Simulation summary

Q: What does RPBE//r2SCAN+rVV10 give for the reaction 1/2 F2(g) → F(surface) on F-covered Rh(111) at a coverage of 1.3 F atoms/nm², starting from the clean surface (0.75 nm² supercell) (remark: r2SCAN+rVV10 missed its lab check; its electronic state is in doubt; r2SCAN+rVV10's magnetism here may be an artefact)?
A: The average ΔE of reaction over the coverage range from zero to the present coverage is -2.20 eV.

Task: estimate the HSE06//r2SCAN+rVV10 result for the reaction H2S(g) → S(surface) + H2(g) on Ge(100) slab with S surface coverage of 12.5 atoms per square nanometre, built from the bare p(2×2) surface with buckled dimers (1.28 nm² supercell) (remark: r2SCAN+rVV10 missed its lab check on metals; a rebuilt layer, which a real surface needn't reach).
Answer: average ΔE of reaction over the coverage range from zero to the present coverage -0.49 eV

Q: What does rev-vdW-DF2//r2SCAN+rVV10 give for the reaction S(g) → S(surface) on Si(100) slab with S surface coverage of 1.7 atoms per square nanometre, built from the bare p(2×2) surface with buckled dimers (1.18 nm² supercell) (remark: r2SCAN+rVV10 missed its lab check on metals)?
A: The average ΔE of reaction over the coverage range from zero to the present coverage is -4.80 eV.

Task: estimate the RPBE//r2SCAN+rVV10 result for the reaction N(surface) + 3 HBr(g) → 3 Br(surface) + NH3(g) on (10-10) face of beta-Si3N4, initially unpassivated, after 3.0 N per square nanometer are each substituted with 3 Br (1.32 nm² supercell) (remark: not checked against measurements; a rebuilt layer, which a real surface needn't reach; this coverage is unstable against its neighbours, or a lower structure was missed).
Answer: average ΔE of reaction over the coverage range from zero to the present coverage -3.51 eV and average reaction energy from 2.3 per nm² to this coverage -3.19 eV